Calculated properties

* SnPtSe4, sheet: WC electron affinity 4.66 eV
* BiNaCl$_{4}$, isolated sheet, +2% equibiaxial in-plane strain: HSE06@PBE electron affinity 4.46 eV
* WSSe, sheet, +1.2% biaxial strain in its plane: HSE06@PBE (remark: doubtful) electron affinity 3.80 eV
* LiO$_{4}$I, isolated sheet: PBE+D3(BJ) electron affinity 5.96 eV
* ReNbS$_{3}$Se, isolated sheet: DFT (PBEsol) (remark: doubtful) electron affinity 4.67 eV
* ZnTe, isolated sheet: HSE06 hybrid DFT electron affinity 3.71 eV
* Sb$_{2}$SeTe$_{2}$, isolated sheet: DFT (PBE) electron affinity 4.39 eV
* ordered Hf$_{0.5}$Zr$_{0.5}$SSe, isolated sheet: HSEsol electron affinity 5.15 eV